Computed values

* Ca2Pd3Ge2 (C2/m): r²SCAN absorption cross section per unit volume of a small sphere in water from 400 to 700 nm 22 μm²/μm³, absorption cross section per unit volume of a small sphere in water from 700 to 1350 nm 5.7 μm²/μm³
* RhRu3Y4 (No. 123): r²SCAN average Bader volume per Y atom 14.3 Å3, average Bader volume per Ru atom 24.9 Å3, average Bader volume per Rh atom 24.7 Å3